Simulation summary

At the rev-vdW-DF2 level, the band of the Ge-B stretch of BH2 bonded to two Ge (mixed with the skeletal bend at GeH bonded to B, Ge and two Si; the higher in wavenumber of 2 such; one mode per cell) at the reacting site after the step BH3(g) → BH2* + H* (at the two atoms of one dimer (bare Ge and bare Ge)) on clean (2 × 1) Si(001) surface (2.4 nm² surface cell) (remark: the product may have lower forms) shows a harmonic frequency of 573 cm-1. According to r2SCAN+rVV10, the band of the bend of OH bonded to Si (mixed with the motion of the slab's own bonds; Si-O stretch of OH bonded to Si; 2 modes per cell) at the reacting site before the step O-H* + InMe3 → O-InMe2* + CH4 on α-cristobalite SiO$_2$(101) surface with 4.9 single silanol groups per nm² (1.6 nm² surface cell) (remark: such values missed their lab check in r2SCAN+rVV10) has a harmonic vibrational frequency (intensity-weighted average) of 982 cm-1 and a harmonic wavenumber after deuteration (H → D) of 770 cm-1.